We ran PBEsol on rhombohedral BiLiO3 [R-3c, no. 167] (-1% biaxial strain parallel to (0001)) and found that its ΔE vs. the undeformed cell is 1.804 meV atom⁻¹ and its average in-plane normal stress (+ tensile, − compressive) is -2.151 GPa. When trigonal ordered Ga0.125Al0.875N [P3m1, no. 156] (-0.75% biaxial strain parallel to (0001)) is calculated with SevenNet-l3i5 (machine-learned potential), the ΔE vs. the undeformed cell is 1.670 meV atom⁻¹ and the average in-plane normal stress (+ tensile, − compressive) is -3.359 GPa. When monoclinic GaCr2AuO4 [C2/m, no. 12] (-2% biaxial strain parallel to (001)) is calculated with SevenNet-0 (machine-learned potential) (remark: not the ground state), the ΔE vs. the undeformed cell is 7.267 meV atom⁻¹ and the average in-plane normal stress (+ tensile, − compressive) is -4.957 GPa. We ran PET-OMAD-S+D3(BJ) (machine-learned potential) on trigonal BiSb5Te6 [P3m1, no. 156] (+1% strain applied along the [11-20] axis) and found that its ΔE vs. the undeformed cell is 0.232 meV atom⁻¹ and its uniaxial stress (+ tensile, − compressive) is 0.245 GPa.